First-principles data

CuLa8Si2 (C2/m) by r2SCAN → free-carrier plasma energy without interband screening 2.14 eV, minimum unscreened ħω_p over polarizations 1.65 eV, position of the lowest plasmon resonance 11.62 eV, plasmonic quality factor −ε1/ε2 at 633 nm 0.30, absorptance averaged over the solar spectrum in the opaque limit 37 %, light transmittance τv of a 10 nm layer 23 %
Ge3LaZn4 (P4/mmm) by r2SCAN → width of the energy range where the principal components of Re ε differ in sign 0.00 eV, average interband ε₂ between 800 and 2500 nm 43